Calculated properties

* hexagonal CsCaP [P-62m]: HSE06 calculated bandgap energy 0.20 eV
* monoclinic Rb2H2Se [C2/c]: SevenNet-l3i5+D3(BJ) (machine-learned potential) mean atomic volume 25.2 Å³ per atom
* tetragonal CuAl3As2Te2 [P-4m2]: HSE06 calculated bandgap energy 1.60 eV
* trigonal Au2CrO2 [P-3m1], (0001) in-plane biaxial strain of +0.5%: AM05 (remark: doubtful) density of states within about 0.2 eV of the Fermi energy 0.488 states/eV per atom
* tetragonal YAuZnAl2 [I4mm]: HSE06 (remark: without LO-TO splitting) highest phonon wavenumber at q = 0 (without LO–TO splitting) 299 cm^-1
* RhNiZn2 [P4/mmm]: MACE-MPA-0 (machine-learned potential) (remark: without LO-TO splitting) highest phonon wavenumber at q = 0 (without LO–TO splitting) 242 cm^-1
* Ta6RuCo [Pm-3]: PET-OMat-S (machine-learned potential) aggregate compressional wave velocity V_P 4.478 km/s, S-wave velocity of the polycrystalline material 2.208 km/s, elastic-constant Debye temperature T_D 287.9 K
* Ca3Bi2Se6 [R-3m]: DD-r2SCANH calculated bandgap energy 1.77 eV
* Ag2Pd2Ni [P2/m]: r2SCAN density of states within about 0.4 eV of the Fermi energy 0.535 states/eV per atom, spin polarization around the Fermi energy -34.85 %, largest on-site spin moment 1.024 Bohr magnetons
* hexagonal sodium indate (NaInO2) [P63/mmc]: BEEF-vdW mean atomic volume 13.2 Å³ per atom
* cubic Nb2CrMn [Fm-3m], under uniaxial strain of -2% in the [001] direction: PBEsol density of states within about 0.2 eV of the Fermi energy 0.793 states/eV per atom, mean Fermi velocity ⟨v_F⟩ 4.023 10⁵ m/s, strain energy 6.516 meV/atom, applied uniaxial stress (σ > 0 for tension) -7.485 GPa
* trigonal Ca3S2Te [P-3m1]: WC calculated direct gap E_g,dir 2.009 eV
* trigonal CdZn5Se2Te4 [P3m1]: Stillinger-Weber (force field) lowest zone-centre optic mode frequency (negative when imaginary) 30.50 cm^-1
* tetragonal BaFe2PAs [I4mm], under uniaxial strain of -1.5% in the [100] direction: r2SCAN lowest zone-centre optic mode frequency (negative when imaginary) 95.68 cm^-1
* CoNi2 [Fmmm]: PBEsol+DMFT maximum PM-phase persistent d-shell moment 1.113 Bohr magnetons, maximum short-time (τ = 0) d-shell moment 1.697 Bohr magnetons, quasiparticle mass enhancement 1/Z 2.487
* triclinic CaBO3 [P1]: MACE-MPA-0 (machine-learned potential) compression modulus 59 GPa
* orthorhombic Ba4SeTe3 [Pmmm]: PET-MAD-S 1.6 (machine-learned potential) mean atomic volume 41.8 Å³ per atom
* trigonal MgCd2S3 [P3m1], (0001) in-plane biaxial strain of +1.2%: PBEsol mean atomic volume 24.3 Å³ per atom
* trigonal WNbCSn [P-3m1]: PET-MAD-S 1.6 (machine-learned potential) formation energy per atom -0.12 eV/atom
* Nb2Ni [P63/mmc]: vdW-DF-cx+SOC density of states within about 0.2 eV of the Fermi energy 1.357 states/eV per atom
* cubic SrErIr4 [F-43m]: PBEsol mean atomic volume 18.0 Å³ per atom
* Ga3AlNAs3 [Pmm2]: r2SCAN mean atomic volume 19.4 Å³ per atom
* Cu2CdSiSeTe3 [Cm]: r2SCAN+SOC mean atomic volume 26.5 Å³ per atom
* tetragonal Cs2CaI2Cl2 [I4/mmm]: PET-MAD-S 1.6 (machine-learned potential) isotropic shear modulus μ (Hill approximation) 6.02 GPa, aggregate Young's modulus Y (VRH) 15.66 GPa, c11 27.81 GPa, c12 0.83 GPa, c13 7.71 GPa, c33 31.41 GPa